DFT results

| crystal | space group | system | theory | remark | result |
|---|---|---|---|---|---|
| Mn₂Ni₈Ga₃Al₂Si | P4mm | - | Meep, on r²SCAN | - | image contrast of the mask's dense lines 96.5 %; mask-induced best-focus difference between two pitches 5.5 nm |
| Al3SiCN3 | P3m1 | (10-10) surface | DFT (r2SCAN) | may be polar | surface energy 2.57 J m⁻² |
| ZnGa₂As₂S | Imm2 | donors: 5, acceptors: 5, bias: 0.3 | HSE06 with spin-orbit coupling | - | calculated minimum direct gap minus fundamental gap 0.00 eV; n-side electron DOS mass 0.13 m_e |
| Cd₂GaSbS₂ | Cmc2₁ | - | r²SCAN+rVV10 | - | total magnetic moment per atom 0.00 μB per atom |